We ran optB88-vdW//rev-vdW-DF2 on O3* → O2* + O* on Ru(10-15) with 2.2 trimethylenemethane units per nm² preadsorbed (1.35 nm² cell, tmm: trimethylenemethane) (remark: the same calculation in rev-vdW-DF2 missed its lab check on clean surfaces' barriers; the layer has a lower arrangement that the search missed; the layer rearranges into a higher form than its reference, and a lower one may exist; the search may have missed a lower arrangement of the layer; the barrier may be far too high, as the top wasn't joined to the reactant; any barrier to entering the layer is left out; no saddle, as the path falls straight to the products; further bonds break past the saddle) and found that its barrier along the proposed path, relative to the gas-phase reactant is -3.58 eV.